First-principles data

Task: estimate the GGA-PBEsol result for a neutral Pd antisite on the Cu site in tetragonal Pd5CuAs in P4/mmm, No. 123 (pure-element reservoirs, 28-atom supercell).
Answer: energy of formation 0.14 eV

Q: What does PET-OMat-S (machine-learned potential) give for a neutral Al-on-Ta antisite (site 2 of 3) in Zr3Ta3Al2C4 in P3m1 (36-atom cell, from the pure elements)?
A: The energy of formation is 1.93 eV.

Task: estimate the rev-vdW-DF2 result for a neutral Nb antisite on the Ti site (site 1 of 3) in orthorhombic NbTi3O8 in Pmm2, No. 25 (pure-element reservoirs, 24-atom supercell) (remark: doubtful: it includes the strain energy of another functional's geometry).
Answer: energy of formation 2.41 eV

Task: estimate the HSE result for a neutral vacancy on the Mo sublattice (next to 8 Mo) in tetragonal TiTa2Mo5 in I4/mmm, No. 139 (pure-element reservoirs, 32-atom supercell) (remark: doubtful: it includes the strain energy of another functional's geometry).
Answer: energy of formation 4.96 eV

Q: What does MACE-MPA-0 (machine-learned potential) give for a neutral Ge vacancy in La5SnGe2 in Fmmm (32-atom cell, from the pure elements)?
A: The energy of formation is 2.34 eV.

Q: What does r²SCAN give for a neutral vacancy on the C sublattice (site 2 of 3) in trigonal CrHfCN in P3m1, No. 156 (pure-element reservoirs, 48-atom supercell)?
A: The energy of formation is 1.78 eV.

Task: estimate the DFT-LDA result for a neutral Mo antisite on the Cr site in rhombohedral Mo7Cr in R-3m, No. 166 (supercell size: 32 atoms, chemical potential limit: Cr-rich) (remark: doubtful: it includes the strain energy of another functional's geometry).
Answer: energy of formation -0.64 eV

Task: estimate the r²SCAN result for a neutral O interstitial in hexagonal Sc2TeS in P63/mmc, No. 194 (pure-element reservoirs, 32-atom supercell).
Answer: energy of formation -3.11 eV

Task: estimate the MS-B86bl result for the neutral Mo self-interstitial in hexagonal ZrMoN2 in P-6m2, No. 187 (pure-element reservoirs, 32-atom supercell) (remark: doubtful: it includes the strain energy of another functional's geometry).
Answer: energy of formation 4.12 eV

Task: estimate the AM05 result for a neutral Sb antisite on the Pt site (site 1 of 3) in orthorhombic Ba2Pt4Ga3Sb in C222, No. 21 (pure-element reservoirs, 30-atom supercell) (remark: doubtful: it includes the strain energy of another functional's geometry).
Answer: energy of formation 0.53 eV

Task: estimate the rVV10 result for a neutral Bi vacancy (site 1 of 2) in BiTe2 in C2/m (36-atom cell, Te-rich) (remark: doubtful).
Answer: energy of formation 1.22 eV

Task: estimate the PET-OMat-S (machine-learned potential) result for the neutral Ge self-interstitial in rhombohedral Sn2Si6C7Ge in R3m, No. 160 (pure-element reservoirs, 48-atom supercell).
Answer: energy of formation 2.10 eV